FeCoP2 [#26]; r2SCAN; formation energy -0.46 eV/atom